Calculated properties

DFT (r2SCAN) run on tetragonal Mn4Fe2Pd2CoNi3 (I4mm) finished: density ρ = 8.360 g/cm3, mean nearest-neighbour distance = 2.514 Å, lattice constant a = 4.004 Å, cell length c = 19.31 Å, average distance from Ni to its 12 nearest neighbors = 2.621 Å, average distance from Co to its 12 nearest neighbors = 2.608 Å